* Ba3Pb2SnS6 (space group C2): DD-r2SCANH calculated smallest direct gap 2.902 eV
* AuO (space group P4₂/mmc): MACE-MPA-0 (machine-learned potential) volume 15 Å³/atom
* Cu2As (space group Fm-3m), on the lattice of Rh2As: HSE12 density of states within about 0.2 eV of the Fermi level 0.280 states/eV per atom, mean Fermi velocity 11.30 10⁵ m/s
* KNO2 (space group Cm): r2SCAN energy of formation -1.0 eV/atom; vs expt.: formation enthalpy -370.2 kJ/mol (monoclinic, 298 K)
* Y₆Si₃Te₂S (space group C2/m): HSE12 calculated band gap 0.0 eV
* Ca3In6BiSb2 (space group C2/m): PBEsol volume 26 Å³/atom
* MoTaGe₂Si₂ (space group Amm2): PBEsol bulk modulus 187 GPa
* Ru₃FeCo₄ (space group Im3̄m): r2SCAN (remark: without LO-TO splitting) top optical phonon 291 cm-1
* TlSe-type In₀.₅Ga₀.₅Te, +2% equibiaxial strain in (110): vdW-DF3-opt1 energy relative to the unstrained cell 4.097 meV/atom, mean in-plane stress, positive in tension 1.206 GPa
* GaIn₂Cd₃P₃Se₃ (space group Cm), at a pressure of 2 GPa: r2SCAN calculated smallest direct gap 1.152 eV
* PdV₂CaO₈ (space group P3̄): r2SCAN+D3(BJ)-ATM volume 13 Å³/atom
* Zn₂AgCu (space group Fm3̄m): PET-OMAD-S (machine-learned potential) shear modulus (Hill average) 22.86 GPa, Young's modulus (Hill average) 64.37 GPa, elastic constant C11 119.4 GPa, elastic constant C12 115.0 GPa, elastic constant C44 66.05 GPa, Poisson's ratio (Hill average) 0.408
* SnY₃As₄ (space group Pm3̄m): r2SCAN density of states within about 0.4 eV of the Fermi level 0.213 states/eV per atom, energy of mixing from SnAs and YAs in the Fm-3m structure 74.14 meV/atom
* In₃MgBa₂ (space group Cm), +1.5% (001) biaxial strain, out-of-plane dimension fixed: SevenNet-l3i5 (machine-learned potential) lowest optical phonon at the zone centre (negative if imaginary) 45.16 cm⁻¹
* C40 CrSi2 (space group P6222), -1.5% biaxial strain in the (0001) plane: revM11 calculated band gap 6.2 eV; vs expt.: unstrained CrSi2 (P6222): band gap 0.3 eV (approximate value)
* GaFe (space group Pm3̄m): PBEsol calculated band gap 0.0 eV